First-principles data

substitutional Si on the Al site at the Σ5(210)[001] symmetric tilt grain boundary of CsCl-type NiAl, segregant areal density 1.36 nm^-2 by RPBE (remark: not checked against measurements) -> minimum E_seg with respect to an equivalent bulk NiAl site (negative if bound) -0.24 eV
O vacancy occupied by a single H atom in amorphous In-Sn-Zn-O (In:Sn:Zn = 1:1:1), averaged across sites, E_F at the CBM, relative to half the O2 and half the H2 energies by HISS (remark: a learned potential made the glass; not checked against measurements) -> defect formation energy, q = +1 3.57 eV
interstitial H atom near the interface of a GeO2 layer on Ge(111), 2.2 Å from interface 1 in a-GeO2, bonded to 1 O for q = +1 and to 1 O for q = -1 by r²SCAN (remark: one site in one model; includes a wider rearrangement of the stack; the H stays a proton, with its electrons on the stack's own atoms; the same calculation in HSE06 missed its lab check) -> U_eff = E(q+1) + E(q−1) − 2E(q) at q = 0 -0.32 eV
bulk crystalline FeF3 (R-3c), etch reaction FeF3(s) + CH4(g) → FeF2(CH3)(g) + HF(g) by ωB97M-V//r²SCAN+rVV10 (remark: only r2SCAN+rVV10 has a lab check's verdict) -> overall reaction energy per removed atom 4.07 eV
zinc-blende gallium arsenide, Si_As–Zn_Ga pair, charge -1, spin 1/2, about C3v symmetry, nucleus: As with 4 Ga at 2.45 to 2.48 Å, 3.95 Å from the atom with the most spin, mean of 3 alike by DD-PBE0 on HSE06 geometries (remark: rough, as it's sensitive to the k-mesh) -> ⁷⁵As nuclear quadrupole coupling constant -6.81 MHz
Si(100)-(2×1), with one H on each dimer atom, etch step F2(g) → F (on the site's neighbour Si) + F (on the site's own Si), with the surface's Si-Si parted (the first reaction of F2 near the Si-Si dimer bond of (*Si)2(*SiH)SiH; doped with As; As in place of a subsurface Si, two bonds from the site), 1.18 nm² cell by rev-vdW-DF2//r²SCAN+rVV10 (remark: not checked against measurements; a state is metallic, and so sensitive to the k-mesh; for very heavy doping, and the dopant's effect is uncertain by about 0.1 eV) -> reaction energy ΔE_r (product relative to isolated reactants) -6.49 eV
orthorhombic ordered Mg0.5Zn0.5O (Pmc2_1), Ca_Mg, ordered structure, atoms exchanged with the bulk elements by r²SCAN with HSE06 band edges (remark: not checked against measurements) -> formation energy for E_F in the middle of the band gap 0.01 eV, stable charge state q at midgap E_F 0.00 e
non-crystalline In-Ga oxide of metal composition In:Ga = 1:5, Ga atom (bonded to 4 O at 1.82 to 1.96 Å), quenched, defect-free, sample ID 6 by r²SCAN (remark: such values missed their lab check; a learned potential made the glass) -> gallium-71 quadrupolar coupling C_Q -19.2 MHz, quadrupole asymmetry parameter η 0.41
the reaction Si3H8* → SiH3SiHSiH3* + H* on Si-terminated PtSi(011) (axes b < a < c) precovered with 5.1 F per nm², 1.58 nm² cell by harmonic transition-state theory on optB88-vdW//rev-vdW-DF2 (remark: the same calculation in rev-vdW-DF2 missed its lab check on clean surfaces' barriers; it may split as it lands) -> log₁₀ of the forward rate constant k_f (s⁻¹) at 200 °C 7.9, log₁₀ of the forward rate constant k_f (s⁻¹) at 300 °C 8.7, log₁₀ of the forward rate constant k_f (s⁻¹) at 400 °C 9.3
amorphous In-Zn oxide (In:Zn = 1:5), 11 O atoms (those within 4 Å of the defect) at interstitial H (charge -1; as H on metal; nearest metals Zn at 1.6 Å, Zn at 1.8 Å, Zn at 2.2 Å, Zn at 3.3 Å and Zn at 3.3 Å) by r²SCAN (remark: not checked against measurements; a learned potential made the glass; usually not the lowest form at this charge; includes a lasting rearrangement of the glass; without the cell's charged background, about 0.2 eV higher per unit of positive charge) -> site-averaged initial-state O 1s CLBE shift relative to the same sites without the defect -0.09 eV
C (Fd-3m), Zn on C's site, charge 0, spin 1, about C2v symmetry, nucleus: C with 3 C at 1.48 to 1.51 Å and 1 Zn at 1.78 Å, 2.94 Å from the atom with the most spin, mean of 2 alike by HSE06 -> A(¹³C) principal value (smallest in magnitude) 0.18 MHz, principal ¹³C hyperfine coupling constant of intermediate magnitude 1.08 MHz, A(¹³C) principal value (largest in magnitude) 25.3 MHz, core-polarization contribution to the ¹³C isotropic hyperfine coupling constant -9.76 MHz
m-hafnia, Os_Hf, charge +2, spin 1, about C1 symmetry, nucleus: Hf with 7 O at 2.02 to 2.23 Å, 3.44 Å from the atom with the most spin by DD-PBE0 on HSE06 geometries -> ∫(ρ↑ − ρ↓) dV over the atom's Voronoi cell 0.004 electrons
second transition state in the aqueous cleavage of the Ge-O bond of Ge(OH)3-OSiH3 (a cluster model of SiGe's oxide) by F⁻, 4 further explicit waters, etchant at 1 mol/L, associative path; at this point: Ge-O breaks by ωB97M-V/SMD//B3LYP-D4 -> WBI of the Ge–O bond to the leaving group 0.10, central Ge atomic charge (IAO) 1.80 e, IAO partial charge of the leaving oxygen atom -1.04 e
CHNH2 on the mixed aluminum/ruthenium-terminated RuAl (110) surface by r²SCAN+rVV10//rev-vdW-DF2 (remark: the same calculation in rev-vdW-DF2 missed its lab check; the slab's lower magnetic state isn't used) -> formation energy referenced to gas-phase CH4, NH3 and H2 0.68 eV
one Cl atom on a free-standing trigonal prismatic (1H) WS2 monolayer with one top-plane S atom removed by RPBE-D3(0) on r²SCAN+rVV10 geometries (remark: r2SCAN+rVV10 missed the one such barrier measured; bonds of the sheet break open; the atom probably desorbs more easily than it passes; partly strain, at r2SCAN+rVV10's lattice constant) -> permeation barrier from above, referenced to the landing site 7.61 eV, activation energy for crossing the sheet upward from its landing site 6.04 eV
cubic BN (F-43m) with Cd on 6.25% of the B sites (5.3×10²¹ cm⁻³), periodic array of neutral dopants, at the undoped r2SCAN lattice, no spin-orbit coupling by r²SCAN (remark: not checked against measurements; its carriers are neither clearly free nor bound; the valence band edge is ill-defined) -> theoretical mean energy of the second-lowest minority-spin in-gap impurity band relative to the VBM 0.62 eV, theoretical E_bottom of the second-lowest minority-spin in-gap impurity band measured from the VBM 0.46 eV, theoretical top edge of the second-lowest spin-minority impurity band in the band gap relative to the valence band maximum 0.94 eV, fractional occupancy of the second-lowest impurity band in the band gap, minority spin 52 %, cadmium fraction of the 2nd-lowest minority-spin impurity band in the gap 21 %, share of the second-lowest minority-spin intragap impurity band carried by the host atoms adjacent to the Cd dopant 44 %